{"compound": "quartz (silica)", "space_group": "P3_221", "system": "aluminum-zirconium pair (AlSi–ZrSi), charge 0, spin 1/2, about C1 symmetry, nucleus: O with 1 Si at 1.61 Å and 1 Al at 1.73 Å, 2.39 Å from the atom with the most spin", "method": "DD-PBE0 on HSE06 geometries", "remark": "HSE06, which gave the structure, may spread the hole too far", "isotropic ¹⁷O hyperfine coupling a [MHz]": -36.9, "axial ¹⁷O hyperfine coupling b (A∥ = a + 2b) [MHz]": -26.9, "quadrupole coupling eQVzz/h of ¹⁷O [MHz]": 2.58, "net spin on the atom (in its Voronoi cell) [electrons]": 0.149}
{"compound": "α-alumina", "space_group": "R-3c", "system": "aluminum-site mercury (HgAl), charge +2, spin 1/2, about C1 symmetry, nucleus: O with 3 Al at 1.84 to 1.96 Å and 1 Hg at 2.10 Å, 4.22 Å from the atom with the most spin", "method": "PBEsol on HSE06 geometries", "isotropic ¹⁷O hyperfine coupling a [MHz]": -27.6, "axial ¹⁷O hyperfine coupling b (A∥ = a + 2b) [MHz]": -37.9, "quadrupole coupling eQVzz/h of ¹⁷O [MHz]": -5.20, "net spin on the atom (in its Voronoi cell) [electrons]": 0.225}